GaN, beryllium–scandium complex (Be_i–Sc_Ga), Cs-symmetric defect, net charge +2 by RPBE at r2SCAN's lattice => average distance between the defect Be atom and 3 neighboring N atoms 1.668 Å